Computed values

We ran r²SCAN on ordered Ga₀.₆₂₅Sc₀.₃₇₅N (P3m1, #156) and found that its heat of formation is -1.05 eV/atom.
We ran optB88-vdW on Al2B2N3As (Pmm2) (remark: doubtful: it includes the strain energy of another functional's geometry) and found that its heat of formation is -0.66 eV/atom.
We ran r2SCAN+rVV10 on ordered Ge₀.₅Si₀.₅CrSe₃ (R3, #146) and found that its heat of formation is -0.62 eV/atom.
When Zn2Ta2O7 (Fd-3m) is calculated with LDA (remark: doubtful: it includes the strain energy of another functional's geometry), the heat of formation is -2.46 eV/atom.
We ran SevenNet-l3i5 (machine-learned potential) on Os₂BSb (P2₁, #4) (remark: doubtful: it relaxed to a cell whose proportions differ from the given one's by over 8%) and found that its heat of formation is 0.15 eV/atom.
We ran GGA-PBE on CSi₄ (R-3m, #166) and found that its heat of formation is 0.29 eV/atom.
We ran GGA-PBEsol on ScGa₂Al₃N₆ (Cm, #8) and found that its heat of formation is -1.24 eV/atom.
When AgCoAsCl (R3m) is calculated with GGA-PBEsol, the heat of formation is -0.15 eV/atom.
We ran PET-MAD-S 1.6 (machine-learned potential) on SnSi₂Ge₃ (C222, #21) and found that its heat of formation is 0.05 eV/atom.
When GeGa₄Te₇ (P-3m1, #164) is calculated with optB88-vdW (remark: doubtful: it includes the strain energy of another functional's geometry), the heat of formation is -0.15 eV/atom.
When NbMnCoAl (F-43m, #216) is calculated with r²SCAN, the heat of formation is -0.27 eV/atom.
When ScIn2AlO6 (R3) is calculated with BLYP (remark: doubtful: it includes the strain energy of another functional's geometry), the heat of formation is -2.46 eV/atom.
When YAsSe2Te2 (P-6m2) is calculated with PBE+D3(BJ), the heat of formation is -0.55 eV/atom.
When LiLaCdP2 (Pmmm) is calculated with GGA-PBEsol, the heat of formation is -0.80 eV/atom.
We ran GGA-PBE on LaNbSi2 (Pmn21) and found that its heat of formation is -0.57 eV/atom.
We ran WC on Ga₂AlN₃ (P3m1, #156) (ordered, space group P3m1, 33% unlike pairs) and found that its heat of formation is -1.07 eV/atom.
We ran GGA-PBEsol on ordered GaP₀.₂Sb₀.₈ (I-4, #82) and found that its heat of formation is -0.16 eV/atom.
We ran r²SCAN on Si₆C₅Ge (P31m, #157) and found that its heat of formation is -0.06 eV/atom.
We ran GGA-PBE on Y2CuMn3Ge4 (Pmm2) and found that its heat of formation is -0.47 eV/atom.
When Fe4N (P-43m) is calculated with PET-OMat-S (machine-learned potential), the heat of formation is 0.21 eV/atom. When it is measured, the formation enthalpy is -11.1 kJ/mol (cubic, 298 K).
We ran GGA-PBE on ZrSiC₂ (R3m, #160) and found that its heat of formation is -0.01 eV/atom.
We ran TPSS on TiMoN₂ (P-6m2, #187) (remark: doubtful: it includes the strain energy of another functional's geometry) and found that its heat of formation is -1.01 eV/atom.
We ran LAK on ordered WSi₀.₅Ge₀.₅ (C2/m, #12) and found that its heat of formation is 0.50 eV/atom.
When CsBiZr2O6 (P4/mmm) is calculated with GGA-PBEsol, the heat of formation is -2.59 eV/atom.